DFT results

| Formula | Symmetry | Functional | Energy difference ΔE vs. the rock salt (B1) structure [meV atom⁻¹] |
|---|---|---|---|
| zinc-blende lithium iodide | F4̄3m, cubic | SCAN | -18.03 |